Calculated properties

formula  case  theory  remark  result
surface reaction CH2C(C)CH2_ads → CH2C(C)CH_ads + H_ads on single-crystal Ru(0001)  -  harmonic transition-state theory on r2SCAN+rVV10//rev-vdW-DF2  the same calculation in rev-vdW-DF2 missed its lab check on barriers  log10 of the forward rate constant in s⁻¹ (200 °C) 7.7; log10 of the forward rate constant in s⁻¹ (300 °C) 8.7; log10 of the forward rate constant in s⁻¹ (400 °C) 9.4; log10 of the backward rate constant in s⁻¹ (300 °C, per site at unit coverages) 8.0
the reaction CH3OH* → CH3* + OH* on Mo(110) precovered with 7.1 F per nm²  1.12 nm² cell  harmonic transition-state theory on rev-vdW-DF2  this method missed its lab check on clean surfaces' barriers; the barrier may be too high, as the path starts above the reactants' lowest state; the layer rearranges into a higher form than its reference, and a lower one may exist  log10 of the forward rate constant in s⁻¹ (200 °C) 1.1; log10 of the forward rate constant in s⁻¹ (300 °C) 3.5; log10 of the forward rate constant in s⁻¹ (400 °C) 5.1; log10 of the reaction probability per collision from the gas (300 °C, if the layer doesn't block it) -6.4